Simulation summary

r2SCAN meta-GGA predicts that Y3SnC [Pm-3m] (remark: without LO-TO splitting) has a highest zone-center phonon of 411 cm-1.